[ωB97M-V/SMD//B3LYP-D4] the transition state in the aqueous cleavage of the Hf-N bond of Hf(OH)3-NH2 (a cluster model of the oxidised surface of a nitride of Hf) by OH⁻, 3 further explicit waters, etchant at 1 mol/L, hydrolysis; at this point: Hf-N breaks: Hf(central)–N(leaving) Wiberg index = 0.09, IAO charge on the central Hf atom = 1.71 e, q_IAO(leaving N) = -0.84 e
[ωB97M-V/SMD//B3LYP-D4] intermediate in the aqueous cleavage of the Hf-N bond of Hf(NH2)3-NHHf(NH2)3 (a cluster model of a nitrogen-rich nitride of Hf) by HF, 3 further explicit waters, etchant at 1 mol/L, a path on which the metal first binds the new group; at this point: with the bond whole and a new group other than water on the metal: Hf(central)–N(leaving) Wiberg index = 0.47, IAO charge on the central Hf atom = 1.54 e, q_IAO(leaving N) = -0.95 e